DFT results

We ran PBEsol on r²SCAN+rVV10 geometries on Ti-site co-substituted CaTiO3 perovskite (1 In + 1 Ta, 8-f.u. cell) (lowest arrangement found, stress-free, space group P1, pseudocubic axes a ≤ b ≤ c) (remark: not checked against measurements) and found that its ⟨Z*_aa⟩ of Ca is 2.41 e, its site-averaged b-axis Born effective charge of calcium is 2.44 e, its site-averaged BEC of Ca along c is 2.49 e, its ⟨Z*_aa⟩ of Ti is 6.48 e, its site-averaged b-axis Born effective charge of titanium is 6.35 e and its site-averaged BEC of Ti along c is 6.38 e.

We ran PBEsol on r²SCAN+rVV10 geometries on Ti-site co-substituted CaTiO3 perovskite (1 Zn + 2 Nb, 8-f.u. cell) (lowest arrangement found, stress-free, space group P1, pseudocubic axes a ≤ b ≤ c) (remark: not checked against measurements) and found that its ⟨Z*_aa⟩ of Ca is 2.43 e, its site-averaged b-axis Born effective charge of calcium is 2.48 e, its site-averaged BEC of Ca along c is 2.46 e, its ⟨Z*_aa⟩ of Ti is 6.76 e, its site-averaged b-axis Born effective charge of titanium is 6.70 e and its site-averaged BEC of Ti along c is 6.18 e.